Simulation summary

compound & symmetry & system & method & substitution energy [eV] \\
\hline
TaNi$_2$Te$_3$ & - & Co-on-Ni substitution (9-fold site) in a sheet, site fraction 1/12 & HSE06 hybrid DFT & 1.24 \\
Zr$_6$CN & P$\bar{3}$1c, no. 163 & B-on-N substitution, site fraction 1/4 & HSE06 hybrid DFT & 3.40 \\